UCoP2 (P4/nmm) was studied in HSE06, where its mean density of states in a window of roughly ±0.2 eV centred on EF equals 0.379 states/eV per atom, its spin polarization around the Fermi energy equals -5.52 % and its maximum spin magnetic moment on a single atom equals 1.808 Bohr magnetons.
Within SCAN, WAs (P4/nmm) (on the lattice of WSi) is found to have a mean density of states in a window of roughly ±0.2 eV centred on EF of 0.392 states/eV per atom and an average band velocity magnitude at EF of 7.249 10⁵ m/s.